DFT results

* sinoite (disilicon dinitride oxide), Mn substituting for Si, charge +1, spin 1, about C1 symmetry, nucleus: Si with 1 O at 1.61 Å and 3 N at 1.71 to 1.76 Å, 3.0 Å from the atom with the most spin, mean of 2 alike: PBEsol on HSE06 geometries (remark: the isotropic part lacks core polarization) isotropic ²⁹Si hyperfine coupling a -9.14 MHz, axial ²⁹Si hyperfine coupling b (A∥ = a + 2b) -1.16 MHz
* zinc blende SiGe, Zn substituting for Si, an ordered alloy, charge -1, spin 1/2, about Cs symmetry, nucleus: Si with 4 Ge at 2.40 Å, 6.02 Å from the atom with the most spin, mean of 2 alike: HSE06 (remark: probably depends on the cell's size; the isotropic part lacks core polarization) isotropic ²⁹Si hyperfine coupling a -3.75 MHz, axial ²⁹Si hyperfine coupling b (A∥ = a + 2b) -1.87 MHz
* wurtzite AlN (space group P63mc), O on N's site next to Si on Al's site, charge +1, spin 1/2, about Cs symmetry, nucleus: Si with 3 N at 1.78 Å, part of the defect and with the most spin: HSE06 (remark: this charge is never the stable one; the isotropic part lacks core polarization) isotropic ²⁹Si hyperfine coupling a -885 MHz, axial ²⁹Si hyperfine coupling b (A∥ = a + 2b) -60.6 MHz
* c-silicon, Ti interstitial, charge 0, spin 1, about C3v symmetry, nucleus: Si with 4 Si at 2.34 to 2.35 Å, 4.52 Å from the atom with the most spin, mean of 6 alike: DD-PBE0 on HSE06 geometries (remark: the ground state is unsure; the isotropic part lacks core polarization) isotropic ²⁹Si hyperfine coupling a -7.21 MHz, axial ²⁹Si hyperfine coupling b (A∥ = a + 2b) -0.14 MHz
* alpha-quartz silica, complex formed by Hf substituting for Si and the Cu interstitial, charge 0, spin 1/2, about C1 symmetry, nucleus: Si with 4 O at 1.59 to 1.62 Å, 4.72 Å from the atom with the most spin: DD-PBE0 on HSE06 geometries (remark: this charge is never the stable one; the isotropic part lacks core polarization) isotropic ²⁹Si hyperfine coupling a -6.64 MHz, axial ²⁹Si hyperfine coupling b (A∥ = a + 2b) -0.36 MHz
* zircon-type hafnium silicate, complex formed by Si on the Hf site and Y substituting for Hf, charge 0, spin 1/2, about Cs symmetry, nucleus: Si with 5 O at 1.72 to 1.83 Å and 1 Si at 2.51 Å, part of the defect, 2.72 Å from the atom with the most spin: r2SCAN on HSE06 geometries (remark: a lower, rearranged state exists; the isotropic part lacks core polarization) isotropic ²⁹Si hyperfine coupling a 0.44 MHz, axial ²⁹Si hyperfine coupling b (A∥ = a + 2b) -0.46 MHz
* 4H-silicon carbide, complex formed by B substituting for Si and vanadium substituting for Si, 4H polytype, charge -1, spin 1/2, on the hexagonal site of Si and the quasi-cubic site of Si, about C1 symmetry, nucleus: Si with 4 C at 1.87 to 1.90 Å, 3.2 Å from the atom with the most spin: r2SCAN on HSE06 geometries (remark: the isotropic part lacks core polarization) isotropic ²⁹Si hyperfine coupling a -31.8 MHz, axial ²⁹Si hyperfine coupling b (A∥ = a + 2b) -1.84 MHz
* β-Si3N4 (space group P63/m), C on Si's site next to Ti on Si's site, charge -3, spin 1/2, about C1 symmetry, nucleus: Si with 4 N at 1.65 to 1.75 Å, 3.08 Å from the atom with the most spin: DD-PBE0 on HSE06 geometries (remark: the isotropic part lacks core polarization) isotropic ²⁹Si hyperfine coupling a -18.5 MHz, axial ²⁹Si hyperfine coupling b (A∥ = a + 2b) -1.16 MHz
* beta-Ga2O3 (space group C2/m), Fe on Ga's site next to Si on Ga's site, charge +1, spin 5/2, on the Ga site with 4 O at a mean 1.84 Å and the Ga site with 6 O at a mean 2.00 Å, about Cs symmetry, nucleus: Si with 4 O at 1.65 Å, part of the defect, 3.29 Å from the atom with the most spin: PBEsol on HSE06 geometries (remark: the isotropic part lacks core polarization) isotropic ²⁹Si hyperfine coupling a -1.15 MHz, axial ²⁹Si hyperfine coupling b (A∥ = a + 2b) -0.37 MHz
* α-alumina (space group R-3c, No. 167), complex formed by Ca substituting for Al and Si substituting for Al, charge +1, spin 1/2, about C1 symmetry, nucleus: Si with 6 O at 1.80 to 1.84 Å, part of the defect, 5.28 Å from the atom with the most spin: DD-PBE0 on HSE06 geometries (remark: the isotropic part lacks core polarization) isotropic ²⁹Si hyperfine coupling a 0.17 MHz, axial ²⁹Si hyperfine coupling b (A∥ = a + 2b) -0.14 MHz
* baddeleyite (zirconia), complex formed by Hf substituting for Zr and Si substituting for Zr, charge -1, spin 1/2, about C1 symmetry, nucleus: Si with 3 O at 1.66 to 1.69 Å, part of the defect and with the most spin: PBEsol on HSE06 geometries (remark: the isotropic part lacks core polarization) isotropic ²⁹Si hyperfine coupling a -1505 MHz, axial ²⁹Si hyperfine coupling b (A∥ = a + 2b) -53.7 MHz
* HfZrO₄ (HZO) (space group Pc, No. 7), complex formed by La substituting for Hf and Si substituting for Hf, polar orthorhombic phase, Hf and Zr in alternate (001) planes, charge 0, spin 1/2, about C1 symmetry, nucleus: Si with 4 O at 1.66 to 1.69 Å, part of the defect, 3.0 Å from the atom with the most spin: DD-PBE0 on HSE06 geometries (remark: a lower, rearranged state exists; the isotropic part lacks core polarization) isotropic ²⁹Si hyperfine coupling a 12.0 MHz, axial ²⁹Si hyperfine coupling b (A∥ = a + 2b) -0.44 MHz
* monoclinic hafnium oxide, complex formed by Si substituting for Hf and Si substituting for Hf, charge -1, spin 1/2, about C1 symmetry, nucleus: Si with 3 O at 1.67 to 1.70 Å, part of the defect and with the most spin: DD-PBE0 on HSE06 geometries (remark: this charge is never the stable one; the isotropic part lacks core polarization) isotropic ²⁹Si hyperfine coupling a -1646 MHz, axial ²⁹Si hyperfine coupling b (A∥ = a + 2b) -58.9 MHz
* zinc blende indium phosphide, Si substituting for P, charge 0, spin 1/2, about Cs symmetry, nucleus: Si with 4 In at 2.55 to 2.65 Å, part of the defect and with the most spin: HSE06 (remark: sensitive to the k-mesh; the isotropic part lacks core polarization) isotropic ²⁹Si hyperfine coupling a -2.45 MHz, axial ²⁹Si hyperfine coupling b (A∥ = a + 2b) -33.4 MHz